Computed values

DFT-PBEsol run on LaIn2S4 [Cmmm] finished: volume = 24 Å³ per atom